DFT results

* amorphous HfO2 with 6.7 OH per nm², reaction O-H* + HfCp(OMe)3 → O-Hf(C5H5)(OMe)2* + MeOH (HfCp(OMe)3 = (cyclopentadienyl)trimethoxohafnium) at a full inhibitor layer of aniline (bound by aniline + OH* → C6H6N* + H2O; 4.2 per nm²), less one molecule per cell,, 1.19 nm² cell, gas at 10 Pa: transition-state theory on r²SCAN+rVV10 (remark: not checked against measurements; one patch of a glass that a learned potential made; with estimated vibrations) E<sub>a</sub>,des of the gaseous product at 250 °C (Arrhenius) 0.57 eV, log10(ν<sub>des</sub> / s⁻¹) of the gaseous product at 250 °C 17.0, log10(k<sub>des</sub>/s⁻¹) of the gaseous product at 250 °C 11.5
* Cp2MoH2-exposed amorphous SiO<sub>2</sub> (4.1 OH·nm⁻²) carrying O-MoH(C<sub>5</sub>H<sub>5</sub>)<sub>2</sub>* from reaction with O-H*, with H<sub>2</sub> released, reaction MoH(C5H5)2* + H2 → MoH2(C5H5)2* + H* (with that H on an atom that held the fragment, and then MoC10H12 leaves to the gas), surface cell area 1.45 nm², p = 10 Pa: transition-state theory on r²SCAN+rVV10 (remark: not checked against measurements; one patch of a glass that a learned potential made; the precursor's own reaction is doubtful; the slab has a lower form) E<sub>a</sub>,des of the gaseous product at 250 °C (Arrhenius) 1.09 eV, log10(ν<sub>des</sub> / s⁻¹) of the gaseous product at 250 °C 18.6, log10(k<sub>des</sub>/s⁻¹) of the gaseous product at 250 °C 8.1